Calculated properties

1. atomic boron (one atom) on freestanding 1L 1H-WS$_2$ with one vacancy in the top S sublayer: r2SCAN+rVV10 (remark: bonds of the sheet break open; only between two bound sites, not for getting free) zero-point correction to the barrier to pass through the sheet from where it lands (from above) -0.01 eV
2. one F atom on free-standing monolayer 1H-WS2 with two S vacancies, one in each face and as close as they can be: r2SCAN+rVV10 (remark: bonds of the sheet break open; only between two bound sites, not for getting free) ZPE correction to the sheet-crossing activation energy from the adsorbed state 0.00 eV